DFT results

BLYP gives ZnNbSc2 [P4/mmm, tetragonal] (remark: doubtful: it includes the strain energy of another functional's geometry) an E_form of -0.13 eV/atom.
PBEsol gives NaKAsH [P3m1, trigonal] an electron effective mass of 0.20 mₑ.
HSE06 predicts that Zn2Cu2Ca3P4 [P-3m1, trigonal] (remark: without LO-TO splitting) has a highest optical phonon frequency at Γ of 319 1/cm.
LDA (VWN) predicts that Mg2FeH6 (magnesium iron hydride) [Fm-3m, cubic] (20 GPa) (remark: doubtful) has a directionally averaged hole effective mass (harmonic mean) of 7.398 mₑ.
r2SCAN gives HfSc2N3 [Immm, orthorhombic] a density ρ of 7.532 g/cc, a mean NN distance of 2.238 Å, a lattice constant a of 3.186 Å, a unit cell dimension b of 4.493 Å, a c lattice constant of 9.561 Å and a mean bond length between the Hf site and its 6 nearest neighbours of 2.235 Å.
r2SCAN predicts that Sn3Pb7 [C2/m, monoclinic] (-2% (001) biaxial strain) (remark: doubtful) has an E_strained − E_unstrained of 4.264 meV per atom.
HSE06 gives Cd2AgSc [Fm-3m, cubic] a DOS near EF (about ±0.2 eV) of 0.381 states/eV per atom, an avg. Fermi velocity vF of 6.704 10⁵ m/s, a Hill-averaged shear modulus GH of 25.97 GPa, a Young's modulus (Voigt–Reuss–Hill average) of 69.71 GPa, an elastic tensor component C11 of 82.35 GPa and an elastic tensor component C12 of 69.12 GPa.
evGW0@r²SCAN predicts that TlRb2I3 [Immm, orthorhombic] has a calculated energy band gap of 5.67 eV.